DFT results

MgY2 in Cmcm, (001) surface, 10.8 Å film by SG4 (remark: doubtful: it includes the strain energy of another functional's geometry) → E_surf 1.1 J m⁻²
Ba2MoO4(001) slab in I4/mmm, film thickness 6.7 Å by r²SCAN → E_surf 0.5 J m⁻²